Calculated properties

1. tetragonal Lu$_2$ScO$_2$ in I4/mmm: HSEsol computed E$_{gap}$ 0.00 eV
2. In5Sn2 in C2/m, +0.5% uniaxial strain along [100]: DFT (LDA) computed E$_{gap}$ 0.00 eV
3. hexagonal SrAg$_4$Zn in P$\bar{6}$m2, +2% equibiaxial strain in (0001): hybrid DFT (HSE06) computed E$_{gap}$ 0.00 eV
4. monoclinic LuSbO$_4$ in P2/c, lattice fixed to that of LuBiO$_4$: PBEsol+D3 computed E$_{gap}$ 1.61 eV
5. Cu2TiSe2Te in Imm2, on the lattice of Cu2SnSe2Te: DFT (PBEsol) computed E$_{gap}$ 0.28 eV
6. monoclinic elemental selenium in C2/m, at 8 GPa: r2SCAN+D3(BJ) computed E$_{gap}$ 0.00 eV; vs experiment: Se (hexagonal, P3121) at ambient pressure: band gap = 1.74 eV (300 K)
7. orthorhombic KAg$_3$ZrSe$_2$S$_2$ in Cmm2, +2% equibiaxial strain in (001): DFT (r2SCAN) computed E$_{gap}$ 1.54 eV
8. rhombohedral KO$_3$I: AM05 computed E$_{gap}$ 2.55 eV; vs experiment: KO3I (P1): optical gap = 4.02 eV (single crystal, 298 K, optical absorption edge)
9. C10H2I2O2S2 in P21/c, at 1.5 GPa: HSE06+D3(BJ) computed E$_{gap}$ 1.40 eV
10. trigonal caesium hexafluoroiridate(IV) in P$\bar{3}$m1: hybrid DFT (HSE06) (remark: doubtful) computed E$_{gap}$ 2.15 eV
11. orthorhombic C$_8$O$_4$S$_2$ in Pnnm, lattice fixed to that of C$_8$O$_4$Se$_2$: DD-RSH-CAM computed E$_{gap}$ 3.80 eV
12. trigonal PbSiP$_2$ in P3m1, -1.5% equibiaxial strain in (0001): DFT (LDA) computed E$_{gap}$ 0.00 eV